| Compound | Symmetry | System | Method | Density of states within about 0.4 eV of the Fermi level [states/eV per atom] |
|---|---|---|---|---|
| Zr2N | P-3m1 | C(i) (q = 0), 27 atoms/cell | r2SCAN | 0.595 |